DFT results

HgAsNI2 [Amm2], at 6 GPa; rev-vdW-DF2; a-axis length 3.761 Å; cell parameter along the b axis 9.537 Å; unit-cell parameter c 7.027 Å; crystal density 7.158 g/cm^3; nearest-neighbor distance averaged over all atoms 2.287 Å; smallest first-neighbour distance of mercury 2.081 Å
trigonal PbCdSe2 [P3m1, no. 156]; GGA-PBEsol; a-axis length 4.327 Å; unit-cell parameter c 8.086 Å; crystal density 6.049 g/cm^3; nearest-neighbor distance averaged over all atoms 2.705 Å
orthorhombic Pb4Cr2O7 [Cmce, no. 64]; PBE+U; a-axis length 14.21 Å; cell parameter along the b axis 5.500 Å; unit-cell parameter c 10.75 Å
trigonal Al8P2As3Sb3 [P3m1, no. 156], uniaxially strained by +1.2% along [0001]; r²SCAN; a-axis length 4.089 Å; unit-cell parameter c 27.40 Å; crystal density 3.633 g/cm^3; nearest-neighbor distance averaged over all atoms 2.491 Å; smallest first-neighbour distance of aluminum 2.393 Å; maximum first-shell Al–neighbour separation r_max 2.688 Å
hexagonal LiNbNCl [P-6m2, no. 187], at 6 GPa; GGA-PBEsol; a-axis length 2.994 Å; unit-cell parameter c 12.52 Å; crystal density 5.102 g/cm^3; nearest-neighbor distance averaged over all atoms 2.275 Å; smallest first-neighbour distance of niobium 2.147 Å; maximum first-shell Nb–neighbour separation r_max 2.543 Å
triclinic NaGdCl4 [P-1, no. 2]; PBE+U; a-axis length 6.817 Å; cell parameter along the b axis 6.864 Å; unit-cell parameter c 7.108 Å
MgCdTe2 [P4/mmm], -1.5% uniaxial strain along [001]; LDA; a-axis length 4.189 Å; unit-cell parameter c 5.821 Å; crystal density 6.372 g/cm^3; nearest-neighbor distance averaged over all atoms 2.910 Å; smallest first-neighbour distance of magnesium 2.910 Å; maximum first-shell Mg–neighbour separation r_max 2.962 Å
rock-salt ZrN [Fm-3m, no. 225]; GGA-PBEsol; a-axis length 4.544 Å; crystal density 7.450 g/cm^3; nearest-neighbor distance averaged over all atoms 2.272 Å; smallest first-neighbour distance of zirconium 2.272 Å; maximum first-shell Zr–neighbour separation r_max 2.272 Å; vs measured: a = 4.619 Å (cubic), density = 7.32 g/cm³ (fcc)
tetragonal Y3Si6N11 [P4bm, no. 100], biaxial ε∥ = +1%, (001) plane; GGA-PBEsol; a-axis length 9.988 Å; unit-cell parameter c 4.830 Å; crystal density 4.062 g/cm^3; nearest-neighbor distance averaged over all atoms 1.818 Å; smallest first-neighbour distance of silicon 1.687 Å; maximum first-shell Si–neighbour separation r_max 1.758 Å
tetragonal Sc2In3GaN6 [P4mm, no. 99], uniaxially strained by -1.2% along [001]; GGA-PBE; a-axis length 3.262 Å; unit-cell parameter c 13.59 Å; crystal density 6.754 g/cm^3; nearest-neighbor distance averaged over all atoms 2.204 Å; smallest first-neighbour distance of scandium 2.095 Å; maximum first-shell Sc–neighbour separation r_max 2.350 Å
tetragonal VMoO5 [P4/n, no. 85]; rev-vdW-DF2; a-axis length 6.595 Å; unit-cell parameter c 4.307 Å; crystal density 4.023 g/cm^3; nearest-neighbor distance averaged over all atoms 1.735 Å; smallest first-neighbour distance of vanadium 1.618 Å; maximum first-shell V–neighbour separation r_max 1.618 Å; vs measured: a = 6.608, c = 4.265 Å
orthorhombic TiVO4 [Cmmm, no. 65]; GGA-PBEsol; a-axis length 6.440 Å; cell parameter along the b axis 6.501 Å; unit-cell parameter c 2.875 Å; crystal density 4.492 g/cm^3; nearest-neighbor distance averaged over all atoms 1.919 Å; smallest first-neighbour distance of oxygen 1.909 Å
orthorhombic Ge5Si [Imm2, no. 44], biaxial ε∥ = -0.5%, (001) plane; GGA-PBEsol; a-axis length 3.976 Å; cell parameter along the b axis 11.91 Å; unit-cell parameter c 5.653 Å; crystal density 4.855 g/cm^3; nearest-neighbor distance averaged over all atoms 2.420 Å; smallest first-neighbour distance of germanium 2.401 Å
tetragonal Sr2ZrTiO6 [I4/m, no. 87]; GGA-PBE; a-axis length 5.688 Å; unit-cell parameter c 8.162 Å; crystal density 5.161 g/cm^3; nearest-neighbor distance averaged over all atoms 2.125 Å
tetragonal LaCuOS [P4/nmm, no. 129], uniaxially strained by +1.5% along [110]; GGA-PBEsol; a-axis length 3.958 Å; unit-cell parameter c 8.331 Å; crystal density 6.377 g/cm^3; nearest-neighbor distance averaged over all atoms 2.363 Å; smallest first-neighbour distance of sulfur 2.384 Å; maximum first-shell S–neighbour separation r_max 2.384 Å; vs measured: unstrained LaCuOS (ZrCuSiAs type, P4/nmm): a = 3.993, c = 8.553 Å; unstrained LaCuOS (P4/nmm): density = 6.14 g/cm³ (measured density)
cubic MgAg2In [Fm-3m, no. 225], uniaxially strained by -4.5% along [111]; GGA-PBE; a-axis length 6.711 Å; crystal density 7.813 g/cm^3; nearest-neighbor distance averaged over all atoms 2.791 Å; smallest first-neighbour distance of silver 2.783 Å; maximum first-shell Ag–neighbour separation r_max 2.946 Å; average strain perpendicular to the loading direction 0.911 %